Calculated properties

CdAsI (space group P2_1/m), (001) biaxial strain, ε = +3%
functional: HSE06+D3(BJ)
N(E) within ~0.2 eV of EF: 0.137 states/eV per atom

TaMo2Ni (space group R-3m)
functional: DFT (PBEsol)
lowest zone-centre optic mode frequency (negative when imaginary): -34.48 cm-1